First-principles data

r²SCAN run on low-density amorphous InGaZnO4 (4.75 g/cm³), O atom (bonded to 1 In, 1 Ga and 1 Zn; 2.80 Å from the defect) at interstitial H (charge -1; as H on metal; nearest metals Ga at 1.6 Å, In at 2.9 Å, Zn at 2.9 Å, In at 3.1 Å and Zn at 3.1 Å) (remark: not checked against measurements; a learned potential made the glass; the structure isn't a minimum in HSE06; usually not the lowest form at this charge; includes a lasting rearrangement of the glass; without the cell's charged background, about 0.2 eV higher per unit of positive charge; with the core hole its sign may differ) finished: initial-state ΔBE(O 1s) vs. the O mean in the defect-free film = -0.32 eV, initial-state O 1s core-level binding energy shift relative to the same atom in the defect-free structure = -0.17 eV